Calculated properties

| formula | case | method | remark | result |
|---|---|---|---|---|
| electron attachment to an isolated Ga(CF₃)₂ molecule with dissociation into neutral Ga(CF₃) and the CF₃⁻ anion | - | B2GP-PLYP-D3(BJ)//ωB97X-D3(BJ) | not checked against measurements | thermodynamic threshold energy at 0 K -0.57 eV |
| amorphous HfO2 with 6.7 OH per nm² | reaction O-H* + HfCp2Cl2 → O-Hf(C5H5)2Cl* + HCl (HfCp2Cl2 = dichlorobis(cyclopentadienyl)hafnium) at a full inhibitor layer of aniline (bound by aniline + OH* → C6H6N* + H2O; 4.2 per nm²), less one molecule per cell,, 1.19 nm² cell, gas at 10 Pa | transition-state theory on rev-vdW-DF2//r²SCAN+rVV10 | not checked against measurements; from a constrained structure, not a true saddle; one patch of a glass that a learned potential made; with estimated vibrations | log10 k_fwd (k_fwd in s⁻¹, adsorbed reactant) at 250 °C -2.7 |